Task: estimate the detailed balance with unit sticking on r²SCAN+rVV10//rev-vdW-DF2 result for surface-bound Al(CH₃)BrCl on aluminum-terminated Al₃Ti(110) (remark: the same calculation in rev-vdW-DF2 missed its lab check on binding energies).
Answer: log10 of the desorption rate constant in s⁻¹ at 200 °C -2.4, log10 of the desorption rate constant in s⁻¹ at 300 °C 1.0 and log10 of the desorption rate constant in s⁻¹ at 400 °C 3.3

Q: What does r²SCAN+rVV10 give for vacancy-compensated Mg-doped Pca2₁ Hf₀.₅Zr₀.₅O₂, Mg on 6.25% of cation sites and vacancies on 3.12% of O sites ((111) film, ε_xx = ε_yy = +2%, single SQS cell (Hf₁₅Zr₁₅Mg₂O₆₂)) (remark: not checked against measurements)?
A: The ε_r^S (static, mean) is 26.3, the κ along the surface normal of the film (static, fixed strain) is 26.2, the mean high-frequency relative permittivity is 4.75, the static dielectric constant along the long a axis at fixed strain is 21.6, the static dielectric tensor component ε_22 at constant strain is 27.0 and the polar-axis (c) static dielectric constant, strain-clamped is 30.5.

Q: What does transition-state theory on r²SCAN+rVV10 give for one Kr atom in amorphous AlN (at one cell's bottleneck, centred 1.99 Å from the nearest atom of the undisturbed glass, closest contact Kr to Al 2.35 Å) (remark: not checked against measurements; a learned potential made the glass; bonds of the glass change; a lower path may be missing; uncertain by an order of magnitude or more; a real film may be far more permeable)?
A: The log₁₀ gas permeability in mol·m/(m²·s·Pa), that cell, dilute limit, 25 °C is -160.0, the log₁₀ gas permeability in mol·m/(m²·s·Pa), that cell, dilute limit, 200 °C is -106.3 and the log₁₀ gas permeability in mol·m/(m²·s·Pa), that cell, dilute limit, 400 °C is -79.1.

Task: estimate the r2SCAN meta-GGA result for a potassium interstitial defect (Kᵢ) in α-quartz silica (energetically preferred configuration in each charge state) (remark: a doubtful state; not checked against measurements).
Answer: trap level E_t − E_v (1+/1-) 5.71 eV

Task: estimate the DFT (PBEsol) result for a single Cu adatom on Cu(110) under 1.5% of biaxial compression (remark: not checked against measurements).
Answer: surface migration energy by the hopping mechanism, easiest direction 0.341 eV, adatom migration barrier for hopping in the second most favourable direction 1.304 eV and adatom–surface atom exchange barrier, E_ex 0.344 eV

Task: estimate the r2SCAN meta-GGA result for a Zn atom (bonded to 5 O; to 4 O without the defect; 3.97 Å from the defect) at an O vacancy holding one H (charge -1; as H on metal; the missing O was bonded to 1 In, 2 Ga and 1 Zn; nearest metals Zn at 1.6 Å, In at 2.0 Å, Ga at 2.3 Å, In at 3.2 Å and Ga at 3.4 Å) in amorphous InGaZnO4 of low density (5.24 g/cm³) (remark: such values missed their lab check; a learned potential made the glass; it may ionize in a larger cell; metals trap two of the electrons, and in HSE06 such forms are almost never as stable as charge +1).
Answer: C_Q (e²qQ/h) of ⁶⁷Zn 15.0 MHz and electric field gradient asymmetry parameter 0.84

Task: estimate the r²SCAN with semicore states result for an In atom (bonded to 6 O at 2.11 to 2.44 Å) in amorphous In-Zn-O with In:Zn = 2:1 (quenched sample no. 2, free of defects) (remark: such values missed their lab check, which had only other elements; a learned potential made the glass).
Answer: ¹¹⁵In C_Q 317 MHz

Task: estimate the HSE06 hybrid DFT result for Ni₅Sb₂ [C2/m] (structure optimized with r2SCAN, axes chosen so that a > c > b).
Answer: ⟨v_F⟩ 5.70 ×10⁵ m/s

Task: estimate the HSE06-D3(BJ)//r²SCAN+rVV10 with a CCSD(T) cluster correction result for the etch step (*Ge)2(*GeH)SiH + H(g) → (*Ge)2SiH2 + *GeH• (H• breaking the Si-Ge dimer bond, from the Si side; Ge in place of three of the site's Si neighbours) on Si(100) 2×1 with both atoms of every dimer bearing one H (surface unit cell of 1.18 nm²) (remark: not checked against measurements).
Answer: reaction energy relative to the separated reactants -1.41 eV

Q: What does rev-vdW-DF2//r²SCAN+rVV10 give for the etch step (*Ge)2GeBr2 + HF(g) → (*Ge)GeBr2F + *GeH (HF breaking the Ge-Ge back bond; once the site has reacted with 1 Br2) on Ge(100)-(2×1), with one Br on each dimer atom (1.28 nm² cell) (remark: r2SCAN+rVV10 missed its lab check on barriers; a barrierless path may exist; a higher saddle may lie on the way; a ligand bridges two atoms, which the equation doesn't show; includes the strain of a crowded layer; other bonds change too; the saddle covers only a later part of the step; the saddle covers only part of the step)?
A: The reverse barrier is 0.45 eV.

Task: estimate the r²SCAN+rVV10 result for Sn(NEtMe)4 adsorbed on hydroxylated α-Al2O3(0001), with 15.3 bridging OH per nm² (0.73 intact molecules per nm²).
Answer: substrate deformation energy E_def,sub 0.03 eV, adsorbate deformation energy 0.12 eV, interaction energy of the strained adsorbate and surface in the distortion/interaction analysis -1.24 eV and nonlocal vdW term of the adsorption energy -0.74 eV

Task: estimate the r²SCAN+rVV10 result for a free-standing Hf₀.₅Zr₀.₅O₂ slab (parent phase: polar orthorhombic Pca21, orientation: (100), cation layers: 6) (P_s along c, interleaved Hf and Zr atomic layers, double-sided HF adsorption, 1 per side per 26 Å² cell) (remark: not checked against measurements; sensitive to the arrangement of H; the k-mesh can miss a band edge).
Answer: ionization potential of the positively poled surface 7.78 eV, ionization potential (IP) of the negative polar face 8.00 eV, electron affinity of the positive polar surface 3.35 eV, electron affinity χ of the negatively poled surface 3.57 eV and calculated band gap (counting any surface states) 4.44 eV

Q: What does RPBE + transition-state theory with r²SCAN vibrations give for HfSi2 [Cmcm] (0.2 at.% excess Hf) (remark: the same calculation in r2SCAN missed its lab check on diffusion in compounds; a lower path may exist)?
A: The Arrhenius activation energy of the b-axis mass-transport diffusion coefficient of complete formula units (not a tracer coefficient) at 300 °C is 3.38 eV, the base-10 logarithm of the formula-unit diffusion coefficient for net, non-tracer transport along [010], in cm²/s, at 100 °C is -51.4, the base-10 logarithm of the formula-unit diffusion coefficient for net, non-tracer transport along [010], in cm²/s, at 300 °C is -35.5 and the base-10 logarithm of the formula-unit diffusion coefficient for net, non-tracer transport along [010], in cm²/s, at 400 °C is -31.1.

Task: estimate the HSE06 hybrid DFT result for Ge on N's site in wurtzite GaN [P63mc] (charge +1, spin 1, about C3v symmetry, nucleus: Ga with 4 N at 1.92 to 1.96 Å, 4.98 Å from the atom with the most spin, mean of 6 alike).
Answer: ⁶⁹Ga quadrupolar coupling constant C_Q -8.96 MHz, asymmetry parameter η 0.79, integrated spin magnetization in the atom's Voronoi volume 0.007 electrons, site-projected net spin of s character (PAW sphere) 0.001 electrons, spin-up minus spin-down p occupation in the atom's PAW sphere 0.005 electrons and d-orbital spin population in the atom's PAW sphere 0.003 electrons

Task: estimate the r²SCAN+rVV10 result for the reaction Si-CH3 + HF → Si-F + CH4 of one molecule with one Si-CH3 bond in a-SiC:H (42 at.% H, Si₄₀C₄₄H₆₀) (at one 1.88 Å bond picked for a low transition state, with the attacked Si bonded to 2 C and 2 Si, and the leaving C to 3 H and 1 Si at angles of 108°, 109° and 114° to the bond) (remark: this method missed its lab check on reaction energies; the glass is a bond-switching model).
Answer: ΔG_rxn (25 °C, gas-phase byproduct, each gas at 1 bar) -1.69 eV, ΔG_rxn (400 °C, gas-phase byproduct, each gas at 1 bar) -1.69 eV and ΔG_rxn (900 °C, gas-phase byproduct, each gas at 1 bar) -1.66 eV

Q: What does optB88-vdW//r²SCAN+rVV10 give for the reaction [C5H4N]* + HfCp2Me2 → Me* + [C5H4N]Hf(C5H5)2Me* (HfCp2Me2 = bis(cyclopentadienyl)dimethylhafnium) at a full inhibitor layer of pyridine (bound by pyridine → C5H4N* + ½ H2; 4.7 per nm²), less one molecule per cell, on bare W(110) (1.48 nm² cell) (remark: not checked against measurements; from a constrained structure, not a true saddle)?
A: The ΔE_TS (vs. separated reactants) is 1.21 eV and the reaction barrier from the adsorbed state is 2.32 eV.